{"formula": "Ni2PtCo2", "sg": "C2/m, monoclinic", "xc": "optB88-vdW", "electronic density of states near the Fermi level (within about 0.2 eV) [states/eV per atom]": 1.159, "spin polarization P close to the Fermi level [%]": -70.45, "largest single-site spin moment (m_max) [Bohr magnetons]": 1.653}
{"formula": "SrMn2Sb2", "sg": "P-3m1", "xc": "r2SCAN", "remark": "not the ground state; doubtful: it relaxed to a cell whose proportions differ from the given one's by over 8%", "electronic density of states near the Fermi level (within about 0.2 eV) [states/eV per atom]": 0.237, "spin polarization P close to the Fermi level [%]": -58.64, "largest single-site spin moment (m_max) [Bohr magnetons]": 4.582}
{"formula": "La2Sc3P4As", "sg": "Imm2", "case": "+0.8% biaxial strain in the (010) plane", "xc": "LDA", "electronic density of states near the Fermi level (within about 0.2 eV) [states/eV per atom]": 0.134}
{"formula": "LuInGa", "sg": "P-6m2", "xc": "PBEsol", "electronic density of states near the Fermi level (within about 0.2 eV) [states/eV per atom]": 0.390, "average Fermi velocity [10⁵ m/s]": 6.506, "VRH shear modulus G [GPa]": 36.75, "Hill-averaged Young's modulus [GPa]": 94.65, "polycrystalline Poisson's ratio ν (Hill average)": 0.288, "polycrystalline longitudinal elastic wave velocity vl [km s⁻¹]": 3.606}
{"formula": "WBaF6", "sg": "Fm-3m, cubic", "case": "-2% [001] uniaxial strain", "xc": "r²SCAN+rVV10", "remark": "doubtful: the average over energy may be far from the value at the Fermi level itself, and can even change the other way", "electronic density of states near the Fermi level (within about 0.2 eV) [states/eV per atom]": 1.947}
{"formula": "Ni2Mo", "sg": "Cmcm, orthorhombic", "xc": "OFR2", "electronic density of states near the Fermi level (within about 0.2 eV) [states/eV per atom]": 0.829}
{"formula": "InAl5", "sg": "Pmmm", "xc": "AM05", "remark": "doubtful", "electronic density of states near the Fermi level (within about 0.2 eV) [states/eV per atom]": 0.386}
{"formula": "W2MoTa", "sg": "P2/m, monoclinic", "xc": "r²SCAN+SOC", "electronic density of states near the Fermi level (within about 0.2 eV) [states/eV per atom]": 0.355, "average Fermi velocity [10⁵ m/s]": 7.208}
{"formula": "TaHf2N", "sg": "Cmmm, orthorhombic", "xc": "LDA (VWN)", "electronic density of states near the Fermi level (within about 0.2 eV) [states/eV per atom]": 0.460}
{"formula": "Ge5C", "sg": "P3m1, trigonal", "xc": "r²SCAN+SOC", "electronic density of states near the Fermi level (within about 0.2 eV) [states/eV per atom]": 0.063}
{"formula": "Al2Ag2Mg", "sg": "C2/m, monoclinic", "case": "+3.6% (001) biaxial strain, out-of-plane dimension fixed", "xc": "r²SCAN+SOC", "electronic density of states near the Fermi level (within about 0.2 eV) [states/eV per atom]": 0.233, "average in-plane stress (tensile positive) [GPa]": 6.553}
{"formula": "Al2W3Si4", "sg": "C2, monoclinic", "xc": "TM", "electronic density of states near the Fermi level (within about 0.2 eV) [states/eV per atom]": 0.407}